First-principles data

formula & system & theory & result \\
\hline
H:Si(001)-2×1 & reaction GeCl2(g) + H* → GeHCl2* (insertion in a surface bond) at a surface Ge atom next to Si, in-plane supercell area of 2.36 nm² & r²SCAN+rVV10 & length of the new Ge-Ge bond in the product 2.42 Å; product bond length r(Ge–H) for the newly formed bond 1.53 Å \\
H-passivated Ge(100)-2×1 with each dimer atom bonded to one H & reaction Ge-H* + GeCl4 → Ge-GeCl3* + HCl, A = 1.28 nm² per cell & r²SCAN+rVV10 & length of the new Ge-Ge bond in the product 2.44 Å \\